Task: estimate the B3PW91 result for InAl$_{3}$P$_{2}$Sb$_{2}$ (Cmm2).
Answer: calculated bandgap energy 1.5 eV

Task: estimate the DFT-LDA result for C18H8B2N4O4 (P-1) (at 2 GPa) (remark: doubtful).
Answer: reciprocal of the direction-averaged inverse hole effective mass 0.900 m_0

Task: estimate the evGW@r²SCAN result for Ga$_{2}$BN$_{3}$ (Imm2) (under an applied pressure of 10 GPa).
Answer: calculated direct gap E$_{g}$,dir 4.921 eV

Q: What does HSE06@PBE give for ordered Mg$_{0.75}$Cd$_{0.25}$F$_{2}$ (Cmmm) (+3% biaxial strain in (100), no Poisson relaxation)?
A: The calculated direct gap E$_{g}$,dir is 7.308 eV.

Q: What does PET-MAD-S 1.6 (machine-learned potential) give for Ga$_{5}$Sb$_{3}$Se$_{3}$ (Pmm2)?
A: The V/N is 28 Å³ per atom.

Task: estimate the GGA-PBEsol result for Sr2AlNbO6 (Fm-3m) (+2.25% biaxial strain in the (111) plane) (remark: doubtful: the result may have an error that comes from the set-up or the analysis).
Answer: CBM effective mass 0.87 m_0

Q: What does r²SCAN give for Pd3Sb4 (C2/m) (at 7.5 GPa)?
A: The V/N is 20 Å³ per atom.

Q: What does GGA-PBEsol give for LiSb3O4Br2 (Amm2) (+1% biaxial strain in the (100) plane)?
A: The CBM effective mass is 0.54 m_0.